At the RPBE level, Σ3 (112)[1-10] symmetric tilt grain boundary of CsCl-structured RuAl with substitutional P on Ru sites (solute concentration per unit boundary area: 1.15 nm⁻²) (remark: not checked against measurements) shows an energy of segregation from the same kind of site in bulk RuAl to the most stable site (negative if bound) of -1.00 eV.